Calculated properties

Task: estimate the PBEsol result for the band of the Si-O stretch of OH bonded to Si (mixed with the bend of OH bonded to Si; motion of the slab's own bonds; the higher in wavenumber of 2 such; 4 modes per cell) on (101) surface of α-cristobalite SiO$_{2}$ with 4.9 Q³ silanols/nm² (1.6 nm² cell).
Answer: mean length of the stretching bonds 1.641 Å